First-principles data

According to PBE+U, CsFeO<sub>4</sub>Ti (Imm2) has a lattice constant a of 5.949 Å, a lattice constant b of 9.248 Å and a lattice constant c of 10.48 Å.
According to LDA, ZrNb3Si4 (Pm) (at 2 GPa) has a lattice constant a of 5.038 Å, a lattice constant b of 3.698 Å, a lattice constant c of 6.521 Å, a density of 6.593 g/cm³, a mean distance to the nearest neighbour of 2.494 Å and a mean distance from the Nb site to its 7 nearest neighbours of 2.634 Å.